Computed values

We ran rev-vdW-DF2 on the surface reaction Al(CH3)_ad → Al_ad + CH3_ad on Mo(110) (remark: this method puts whole depositions too far uphill) and found that its reaction energy (each species adsorbed separately) is -0.12 eV.

We ran r2SCAN+rVV10 on an isolated slab with 8 metal-atom layers built from bulk non-polar Pbcn ZrO2 in the (011) orientation (indexed on a 5.0 × 5.6 × 5.2 Å cell, with 2 H2O taken up on each face per 38 Å² cell) (remark: the same calculation in HSE06 missed its lab check; the Pbcn crystal isn't quite a minimum; it may have no barrier to the lower form; sensitive to the arrangement of H; only metastable; the k-mesh can miss a band edge) and found that its ionisation energy (from the bulk band edge, mean of both faces) is 7.22 eV.